First-principles data

InIr₂Mg (P4/mmm, tetragonal) / vdW-DF2 / volume per atom: 17 Å³/atom